{"formula": "Al(CH3)3Cl(ads) → Al(CH3)3(ads) + Cl(ads) on Al3Sc(111) with mixed Al/Sc termination", "xc": "rev-vdW-DF2", "remark": "this method puts whole depositions too far uphill; an adsorbate has partly split", "ΔE of reaction with adsorbates at infinite separation [eV]": -0.41}
{"formula": "bixbyite In2O3", "sg": "Ia-3", "case": "Cu on In's site, S6-symmetric In site, charge +2, no free-carrier scattering", "xc": "PBEsol (partly with r2SCAN force constants) + T-matrix and Boltzmann transport", "remark": "the same calculation in r2SCAN missed its lab check on dopants that give free carriers; the defect's scattering is probably a little low; sensitive to a small gap between the defect's levels", "phonon thermal conductivity at 300 K and a defect density of 1 × 10¹⁷ cm⁻³ [W m-1 K-1]": 12.8, "phonon thermal conductivity at 300 K and a defect density of 1 × 10¹⁸ cm⁻³ [W m-1 K-1]": 12.8, "300 K lattice thermal conductivity at a defect density of 1E19 cm-3 [W m-1 K-1]": 12.6, "lattice heat conductivity for 1 × 10²⁰ defects per cubic centimetre at 300 K [W m-1 K-1]": 11.5, "κ_lat(300 K) at a defect concentration of 1×10²¹ cm⁻³ [W m-1 K-1]": 7.46}